Simulation summary

Calculations on a single Re atom adsorbed on a free-standing 1H-MoS2 monolayer containing one substitutional Nb at one Mo site with HSE06+rVV10 on r2SCAN+rVV10 geometries (remark: the same calculation in r2SCAN+rVV10 missed its lab check; a lower state that displaces an atom of the sheet isn't counted) yield an adsorption energy at the most stable site, relative to the isolated atom (positive = bound) of 3.50 eV and an energy relative to an adatom on the pristine sheet at its deepest site of -2.18 eV.
Calculations on an O atom (neighbours Ga at 1.84 Å (which has 4 O), Ga at 1.87 Å (3 O), Zn at 1.95 Å (4 O); 2.62 Å from the defect) at an O vacancy holding two H (charge 0; as two H on metals; the missing O was bonded to 2 Ga and 1 Zn; nearest metals Ga at 1.7 Å, Ga at 1.9 Å, Zn at 2.0 Å, Zn at 3.0 Å and Ga at 3.1 Å) in amorphous Ga-Zn oxide (Ga:Zn = 2:1) with r2SCAN ΔSCF (remark: not checked against measurements; a learned potential made the glass) yield an oxygen 1s core-level binding energy minus its mean value in the film without defects of -0.06 eV.
With PBEsol ΔSCF on r2SCAN+rVV10 geometries, we obtain for a surface Hf atom (bonded to 5 O and 2 F, and to F of the adsorbate; 1.5 Å below the adsorbate-free surface's top heavy atom) beside intact adsorbed MoF6 on fluorinated (001) surface of monoclinic HfO2 with a bridging F coverage of 7.6 nm⁻² (adsorption density 0.95 nm⁻²) (remark: its lab check passed, but had no case like this; one of several forms of this termination; the surface is metastable, as it has a lower form; partly dissociated, with a bond stretched by over 18%; its calibration, in a metal, may not carry over; at best metastable, as a reacted form is lower; less sure for a transition metal in a compound) an EB(Hf 4f7/2) (adsorbate-free surface E_vac = 0, calibrated to one experimental line) of 22.77 eV.
With r2SCAN with a full core hole, we obtain for an O atom (of a hydroxyl; neighbours In at 2.22 Å (which has 6 O), In at 2.24 Å (7 O), In at 2.35 Å (6 O); H at 0.984 Å; 0.98 Å from the defect) at interstitial H (charge +1; as a hydroxyl; nearest metals Ga at 2.4 Å, In at 2.6 Å, In at 2.7 Å, In at 2.9 Å and Ga at 3.1 Å) in amorphous In-Ga mixed oxide with a molar In-to-Ga ratio of 1:2 (remark: such values missed their lab check; a learned potential made the glass) an O K-edge absorption onset shift relative to the same atom without the defect of 1.64 eV and an O K-edge XAS spectral centroid relative to that of the same atom in the absence of the defect of 0.91 eV.
Calculations on the Cr_i defect in TiB2 in No. 191 with PBEsol on r2SCAN geometries (remark: not checked against measurements; may not be converged with the cell's size) yield a solution energy of Cr relative to bulk Cr of 9.26 eV.
With r2SCAN+rVV10//rev-vdW-DF2, we obtain for the loss of one H atom from adsorbed CoH(PF3)2 to the Co/Si-terminated CoSi2(110) surface, leaving Co(PF3)2* and H* (remark: this method puts whole depositions too far uphill) a reaction energy at infinite separation of the adsorbed species of 0.06 eV.
Calculations on ZrN (100) surface, bare before adsorption, with 19.1 × 10¹⁴ S atoms/cm² adsorbed (0.84 nm² supercell) with r2SCAN+rVV10 (remark: a rebuilt layer, which a real surface needn't reach; the slab may be too thin) yield a pre-modification mean Bader charge, lifted surface N bonded to 1 added S of -1.93 e, a mean net Bader charge after modification, lifted surface N atoms bonded to 1 added S atoms of -1.57 e, a d_avg of uncleaved nitrogen–zirconium back bonds before the surface is modified (surface N subsequently raised and coordinated by 1 added S) of 2.309 Å and a ⟨d(N–Zr)⟩ after modification (unbroken back bonds, lifted surface N bound to 1 added S) of 2.292 Å.
Calculations on initially bare tetragonal SrTiO3(001), SrO-ended, after replacing 9.9 O per nm² by S (1.21 nm² supercell) with r2SCAN+rVV10 (remark: from a provisional projection; the slab may be too thin; this coverage is unstable against its neighbours, or a lower structure was missed) yield a ⟨ICOHP⟩_S–Ti for added S bonded to 4 Sr and 1 Ti of -3.06 eV, an average S–Ti bond order (ICOBI) for added S coordinated to 4 Sr and 1 Ti of 0.72, a mean S-Sr ICOHP for added S bonded to 4 Sr and 1 Ti of -1.11 eV and a mean sulfur–strontium bond order ICOBI for newly added sulfur bonded to 4 strontium and 1 titanium of 0.15.
Calculations on a C atom (in C5H12AlO; bonded to 3 H and C) of reacted AlMe2(OiPr) (split into C5H12AlO (on Ta) and H (on Ta)) on clean Ta(110) surface (adsorption density 0.81 nm⁻²) with r2SCAN on r2SCAN+rVV10 geometries (remark: other products may be lower) yield an initial-state Bader charge of C (no core hole) of 0.00 e, a Bader charge on core-ionised C, counting the hole's positive charge of -1.13 e and an adsorbate's uptake of Bader electrons in response to core ionisation (overstates the charge transfer) of 0.54.
Calculations on interstitial hydrogen in amorphous indium tungsten zinc oxide (In:W:Zn = 3:1:2) (155-atom supercell, sample 5) with r2SCAN meta-GGA (remark: a learned potential made the glass; not checked against measurements) yield an all-O-site mean energy relative to the global minimum found, q = +1 of 0.85 eV and a standard deviation of the energy over all O sites, charge +1 of 0.37 eV.
With RPBE, we obtain for TiSi2 in No. 63 (C49 phase (a < c < b setting), shear on the (010) plane in the [001] direction, remaining stress components relaxed to zero) a Cauchy shear stress τ under 21% shear deformation of 13.9 GPa.
Calculations on anatase TiO2 with 4 P_Ti + 1 Ti vacancy per 12 f.u. (minimum-energy configuration among those examined, symmetry P1, at zero applied stress, ideal anatase axes ordered a ≤ b) with DFT-LDA (remark: not checked against measurements; the anatase cell is partly reconstructed) yield a unit-cell dimension a of 3.476 Å, a length of lattice vector b of 3.748 Å, a unit-cell dimension c of 10.257 Å, a cell volume divided by the number of formula units of 33.34 Å^3 and a greatest deviation of any interaxial angle from 90° of 2.7 degrees.
Calculations on an O atom (bonded to 3 In; 3.76 Å from the defect) at interstitial H (charge -1; as H on metal; nearest metals In at 1.9 Å, In at 2.1 Å, In at 2.9 Å, In at 3.3 Å and In at 3.4 Å) in glassy In2O3 with HSE06 on r2SCAN geometries (remark: such values missed their lab check; a learned potential made the glass; usually not the lowest form at this charge) yield a ¹⁷O C_Q of 5.26 MHz.
With ωB97X-D3(BJ), we obtain for gaseous W(CO)4(thf)⁻ (doublet, anion of: tetracarbonyl(tetrahydrofuran)tungsten) a highest Hirshfeld spin population on one carbonyl ligand of 0.29 and a Hirshfeld spin population on the tetrahydrofuran ligand of 0.04.
With r2SCAN meta-GGA, we obtain for the B_Mg–F_O center in periclase (MgO) (charge state +2) (remark: such values missed their lab check) an initial-state O 1s core-level shift (CLS) in binding energy vs. pristine bulk, mean over 2 atoms 1.8 Å from the defect centre of 2.62 eV, an initial-state O 1s BE shift vs. pristine bulk (one atom, 2.6 Å from defect center) of 2.53 eV, an initial-state O 1s core-level shift (CLS) in binding energy vs. pristine bulk, mean over 2 atoms 3.8 Å from the defect centre of 0.71 eV and an initial-state O 1s BE shift vs. pristine bulk (one atom, 3.9 Å from defect center) of 0.86 eV.
Calculations on an N DB with two Si back bonds near the Si2N2O/(001) Si interface (3.2 Å into the amorphous Si2N2O from interface 2, total charge 0, reaction: N• + H2 → N-H + H) with LC-ωPBE (remark: one path at one site in one model; only one step of a longer route, starting from an intermediate; not checked against measurements) yield a final-state energy, EFS, with the bare neutral dangling bond and H2 in the gas phase as the energy zero of -0.49 eV.
With DFT (PBEsol), we obtain for the antipolar Pbca phase of ZrO2 with Be substituted on 3.12% of the cation sites and 1.56% of the O sites vacant for charge compensation (on a (001) polar-phase template at +2% epitaxial strain, in its own energetically favored orientation, one Zr31BeO63 quasirandom configuration) (remark: not checked against measurements) an energy difference from the polar Pca2_1 film, E − E_film(Pca2_1) of -17.0 meV per formula unit.
Calculations on the fourth intermediate in the aqueous cleavage of the Si-N bond of SiF3-N(SiH3)2 (a cluster model of silicon nitride) by H3PO4 (2 further explicit waters, etchant at 1 mol/L, associative path; at this point: adduct) with ωB97M-V/SMD//B3LYP-D4 yield a Wiberg bond index of the Si–N bond to the leaving group of 0.41, an IAO charge on the central Si atom of 1.92 e and a leaving-nitrogen IAO charge of -1.09 e.
Calculations on the second intermediate in the aqueous cleavage of the Si-N bond of Si(NHSiH3)(OH)2-NHSiH3 (a cluster model of silicon nitride) by HF2⁻ with NH4⁺ (3 further explicit waters, etchant at 1 mol/L, its parts already together, associative path; at this point: adduct) with B3LYP-D4/C-PCM yield an internuclear distance of the scissile Si–N bond to the leaving group of 2.015 Å, a Si–F distance to the incoming group of 1.713 Å and a new bond–leaving group bond angle of 176 degrees.
With optB86b-vdW on r2SCAN geometries, we obtain for vacancy-mediated migration of scandium in TaSi2 in No. 180 (substitutional on the Ta site, paired with V_Ta) (remark: not checked against measurements; an upper bound; activation energies built on it missed their lab check) an activation energy for migration in the [001] direction of 5.55 eV, an upper limit on the migration energy for diffusion in all three dimensions of 5.57 eV and an E_saddle,max (solute hops) − E_min (solute–vacancy pair) of 5.55 eV.
Calculations on an O atom (bonded to 1 In and 2 Ga; 2.98 Å from the defect) at an O vacancy (charge +2; the missing O was bonded to 2 In and 2 Ga; nearest metals Ga at 2.2 Å, In at 2.4 Å, In at 2.5 Å, Ga at 3.0 Å and Ga at 3.3 Å) in amorphous multicomponent oxide with In, Ga and Zn cations in a mole ratio of 2:3:1 with HSE06 on r2SCAN geometries (remark: such values missed their lab check; a learned potential made the glass) yield a ¹⁷O C_Q of 6.43 MHz.
Calculations on Ge-H bond oxidation by H2O2 with HCl in aqueous solution, GeH2(GeH3)-H cluster model of germanium (1 mol dm⁻³ preassociated etchant, 3 further water molecules treated explicitly, oxidation in one elementary step) with ωB97M-V/SMD//B3LYP-D4 (remark: this method missed its lab check; probably too high, as this functional overestimates saddles with a long O-O bond) yield an electronic energy of the transition state relative to the separated reactants (Ge-O forms, H-O forms, Ge-H breaks and O-O breaks) of 90.1 kJ/mol.
With r2SCAN+rVV10, we obtain for the reaction SiH(NMe2)3 → SiH(NMe2)2* + NMe2* (dissociative adsorption) on bare TiO2(101) in the anatase structure (cell area 1.16 nm²) (remark: so low a frequency is only rough) a TS imaginary frequency (lower bound) of 184 cm-1.
Calculations on C_O with added H near the a-Al2O3/a-InGaZn4O7 interface (a-InGaZn4O7 side of interface 1, d = 1.9 Å) with HISS (remark: one site in one model; the glass itself may hold the carrier; the passivant doesn't stay bonded at the defect; includes a wider rearrangement of the stack; the same calculation in HSE06 missed its lab check) yield a (0/-1) charge transition level above the VBM of amorphous InGaZn4O7 of 3.06 eV.
Calculations on a lone Bi adatom at a step of Nb(110) whose edge runs along a close-packed row with transition-state theory on RPBE with PBEsol's prefactor (remark: the same calculation in r2SCAN+rVV10 missed its lab check on barriers; the slab's magnetism may be an artefact) yield a per-path rate constant for hopping along the foot of the step at 25 °C of 88000 s⁻¹, a per-path rate constant for hopping along the foot of the step at 100 °C of 2.5e+06 s⁻¹, a per-path rate constant for hopping along the foot of the step at 250 °C of 1.1e+08 s⁻¹ and a per-path rate constant for hopping along the foot of the step at 400 °C of 9.4e+08 s⁻¹.
With DFT-LDA, we obtain for the Ruddlesden-Popper phase Ba4Hf3O10 ((001)-oriented film under -2% biaxial strain, space group Cmce (No. 64), ideal RP cell setting with a ≤ b) (remark: the same calculation in PBEsol on the r2SCAN+rVV10 structure missed its lab check) an electronic contribution to the permittivity along a of 4.61, a b-axis optical permittivity of 4.61 and an ε∞ (E ∥ c) of 4.66.
Calculations on the insertion reaction InCl3 + GeH2 → In(GeH2Cl)Cl2 in the gas phase with collision theory for hard spheres 5 Å across (remark: not checked against measurements; no saddle was found, and the real rate may be far lower; may be far slower at low pressure) yield an upper limit to log₁₀ k at 100 °C (high-pressure limit, k in cm³ molecule⁻¹ s⁻¹) of -9.5, an upper limit to log₁₀ k at 200 °C (high-pressure limit, k in cm³ molecule⁻¹ s⁻¹) of -9.5, an upper limit to log₁₀ k at 300 °C (high-pressure limit, k in cm³ molecule⁻¹ s⁻¹) of -9.4 and an upper limit to log₁₀ k at 400 °C (high-pressure limit, k in cm³ molecule⁻¹ s⁻¹) of -9.4.
Calculations on the recoil ejection of SiH2 from the surface of H-passivated Si0.5Ge0.5(100)-2×1 (one H on every dimer atom) after an uptake of 2.4 HF/nm² (SiH2 with 2 Si-Ge bonds to the surface given 5.216 eV of translational energy straight out along the normal, its Si starting 2.95 Å under the highest atom, single run in a 1.22 nm² cell at 0 K) with r2SCAN molecular dynamics yield a normal translational energy of SiH2 at t = 10.3 fs of 4.19 eV, a normal translational energy of SiH2 at t = 20.8 fs of 2.59 eV, a normal translational energy of SiH2 at t = 34.3 fs of 1.23 eV, a normal translational energy of SiH2 at t = 55.3 fs of 0.63 eV, a normal translational energy of SiH2 at t = 83.8 fs of 0.40 eV and a normal translational energy of SiH2 at t = 115.3 fs of 0.41 eV.
Calculations on a Si atom (bonded to 2 H and 2 N) of intact adsorbed SiH2(NMe2)2 on (111) surface of iridium with 25% of its fcc hollows occupied by oxygen in a 2×2 superstructure (adsorption density 0.98 nm⁻²) with PBEsol ΔSCF on r2SCAN+rVV10 geometries (remark: its lab check passed, but had no case like this; at best metastable, as a reacted form is lower) yield a BE(Si 2p3/2) relative to the Fermi edge with single-line experimental calibration of 100.83 eV.
Calculations on an O atom (neighbours Ga at 2.07 Å (which has 5 O), In at 2.15 Å (6 O), In at 2.23 Å (5 O), In at 2.30 Å (6 O)) in amorphous In-Ga mixed oxide with a molar In-to-Ga ratio of 2:1 (non-defective cell, melt-quench realization 5, spectrum broadened by 1 eV, photon energies calibrated using the experimental ZnO peak) with r2SCAN with a full core hole (remark: not checked against measurements; a learned potential made the glass) yield an O K-edge absorption cross section at the 1st of 2 peaks of 1.38 Mb and a maximum cross-section σ_max of O K-edge absorption peak 2 of 2 of 0.60 Mb.
Calculations on the reaction CH3CC* → CH2CC* + H* on Si-terminated Mo5Si3(110) with harmonic transition-state theory on optB88-vdW//rev-vdW-DF2 (remark: the same calculation in rev-vdW-DF2 missed its lab check on barriers; the barrier may be too low, as DFT didn't follow the whole path) yield a lg(k_fwd/s⁻¹) at 200 °C of -2.6, a lg(k_fwd/s⁻¹) at 300 °C of -0.1, a lg(k_fwd/s⁻¹) at 400 °C of 1.7 and a lg(k_rev/s⁻¹) at 300 °C, site-normalised, unit coverages of 3.5.
With r2SCAN+rVV10, we obtain for monoclinic Hf0.5Zr0.5O2, space group P21/c, with Si on 3.12% and Ce on 3.12% of cation sites (fully relaxed, single Hf15Zr15SiCeO64 SQS) a mean Bader net atomic charge on silicon of 3.29 e, a mean Bader net atomic charge on hafnium of 2.72 e, a mean Bader net atomic charge on zirconium of 2.68 e, a mean Bader net atomic charge on cerium of 2.41 e and a mean Bader net atomic charge on oxygen of -1.36 e.